LAK with a full core hole on r2SCAN geometries gives an O atom (neighbours Ga at 1.89 Å (which has 5 O), In at 2.08 Å (6 O), In at 2.20 Å (6 O)) in amorphous InGaZnO4 of low density (5.53 g/cm³) (defect-free, quenched sample 1, 1 eV broadening, energy scale calibrated to ZnO's measured peak) (remark: such values missed their lab check; a learned potential made the glass) a peak energy of the O K-edge absorption (5th of 5 peaks) of 544.0 eV.
r2SCAN with a full core hole gives an O atom (neighbours Zn at 2.00 Å (which has 3 O), In at 2.06 Å (5 O), In at 2.11 Å (5 O); 2.92 Å from the defect) at an O vacancy (charge 0; the missing O was bonded to 3 In and 1 Zn; nearest metals Zn at 1.8 Å, In at 1.9 Å, In at 2.1 Å, In at 2.2 Å and In at 3.6 Å) in In-Ga-Zn oxide (amorphous, 2:1:1 metal atomic ratio) (1 eV broadening applied, energy calibrant: measured ZnO peak) (remark: such values missed their lab check; a learned potential made the glass; includes a lasting rearrangement of the glass) a peak energy of the O K-edge absorption (5th of 5 peaks) of 545.3 eV.
LAK with a full core hole on r2SCAN geometries predicts that an O atom (neighbours Zn at 2.05 Å (which has 4 O), In at 2.16 Å (5 O), In at 2.32 Å (5 O), In at 2.32 Å (5 O)) in amorphous In-Ga-Zn oxide (In:Ga:Zn = 2:1:2) (defect-free, quenched sample 1, 1 eV broadening, energy scale calibrated to ZnO's measured peak) (remark: such values missed their lab check; a learned potential made the glass) has a peak energy of the O K-edge absorption (5th of 5 peaks) of 545.5 eV.